At the PET-OMat-S (machine-learned potential) level, IrNi$_5$ (space group #8) (remark: without LO-TO splitting) shows a top optical phonon of 279 cm-1. At the PET-MAD-S 1.6 (machine-learned potential) level, LaYAgZn (space group P4mm) shows a lowest optical phonon at the zone centre (negative if imaginary) of 71.17 cm⁻¹. At the LDA level, $\mathrm{Bi_{As}}$ (3-fold site) in Ca$_3$Cu$_2$Mn$_2$As$_4$ (space group #164) (sublattice concentration 1/12) (remark: doubtful: it includes the strain energy of another functional's geometry) shows a substitution energy of 1.37 eV. According to AM05, Ba2FeTaO6 (space group P4/mmm) (remark: not the ground state) has a density of states within about 0.4 eV of the Fermi level of 0.210 states/eV per atom, a spin polarisation near the Fermi level of -47.33 % and a largest spin moment on one atom of 3.421 μB. According to PBEsol, a (0 1 0) slab of NbMo$_5$ (space group #12) (6.7-Å-thick slab) has a work function of 4.74 eV. At the PBEsol level, the (110) surface of Sb2OS2 (space group Cmc21) (3.7 Å film) shows a surface energy of 0.29 J/m2. According to r2SCAN, LiSc$_2$NbN$_4$ (space group #42) (remark: doubtful) has a hole mass (harmonic mean over directions) of 0.927 m_e. According to HSE06+D3, Sr$_6$TeSe$_2$I$_6$ (space group #12) has a mean distance from Te to its 6 nearest neighbours of 3.305 Å and a mean distance from Se to its 6 nearest neighbours of 3.198 Å. According to MN12-SX, Li substituting for Na (site 2 of 3) in Na2PdO3 (space group C2/m) (1 in 12) has a calculated widest gap near the Fermi level of 3.405 eV and a calculated gap between filled and empty levels of 3.405 eV. At the PBEsol level, Ti$_2$NbVO$_8$ (space group #44) shows a net moment of 0.16 μB/atom. According to PET-MAD-S 1.6 (machine-learned potential), $\mathrm{N_{i}}^{0}$ in Ba$_4$SrIn$_6$ (space group #187) (33-atom simulation cell, with respect to the elemental phases) has a defect formation energy of -0.85 eV. According to HSE06, a (0 1 0) slab of ferrous fluoride (space group #60) (11.5-Å-thick slab) (remark: not the ground state) has a largest spin moment on one atom of 3.633 μB. At the LDA level, $\mathrm{Ni_{Ga}}$ (6-fold site) in β-gallium(III) oxide (doped with 8.33% nickel) shows a net spin moment of the cell of 1 μB and a largest spin moment on one atom of 0.709 μB. At the r2SCAN level, NaSrBi (space group P-62m) shows a mean electron mass of 0.08 m_e. According to r2SCAN+D4, $\mathrm{F_{O}}$ (site 2 of 3) in Sr$_3$Cu$_2$O$_5$ (space group #71) (sublattice concentration 1/25) (remark: doubtful: it includes the strain energy of another functional's geometry) has a substitution energy of -1.74 eV. According to HSE06, $\mathrm{Bi_{Te}}$ (4-fold site) in MoSn$_3$S$_4$Te$_4$ (space group #8) (sublattice concentration 1/8) (remark: doubtful: the cells may differ in a second way, such as a distortion that only some of them made, so their differences needn't come from the stated change) has a density of states within about 0.4 eV of the Fermi level of 0.269 states/eV per atom.